crystal & system & theory & remark & log10 of the reaction probability per collision from the gas (300 °C, if the layer doesn't block it) \\
\hline
reaction Ir(EtCp)(chd)* → Ir(cyclo[C(CHCH3)CHCHCHCH])(chd)* + H* on Ir(111) precovered with 5.6 CO per nm² & 1.61 nm² cell, chd: 1,3-cyclohexadiene & harmonic transition-state theory on optB88-vdW//rev-vdW-DF2 & the same calculation in rev-vdW-DF2 missed its lab check on clean surfaces' barriers; any barrier to entering the layer is left out; may be too fast, as any rise to the separated fragments isn't counted & -0.5 \\
the reaction AlH3(N(CH3)3)* → AlH2(N(CH3)3)* + H* on Mo(110) precovered with 3.6 N(CH3)2 per nm² & 1.12 nm² cell & harmonic transition-state theory on rev-vdW-DF2 & this method missed its lab check on clean surfaces' barriers; the layer rearranges into a higher form than its reference, and a lower one may exist; may be too fast, as any rise to the separated fragments isn't counted & 0.0 \\
the reaction Ru(tmm)(CO)3* → Ru(CH2C(CH)CH2)(CO)3* + H* on Ru(10-15) precovered with 8.9 O per nm² & 1.69 nm² cell, tmm: trimethylenemethane & harmonic transition-state theory on rev-vdW-DF2 & this method missed its lab check on clean surfaces' barriers; the layer has a lower arrangement that the search missed; the layer rearranges into a higher form than its reference, and a lower one may exist; the search may have missed a lower arrangement of the layer; the barrier may be too low, as DFT didn't follow the whole path; may be too fast, as any rise to the separated fragments isn't counted & 0.0 \\
the reaction Rh(hfac)(CO)2* → Rh(CF3C(O)CC(CF3)O)(CO)2* + H* on Rh(211) precovered with 5.6 NH per nm² & 1.78 nm² cell, hfac: hexafluoroacetylacetonate & harmonic transition-state theory on RPBE//rev-vdW-DF2 & may be too fast, as any rise to the separated fragments isn't counted & -20.4 \\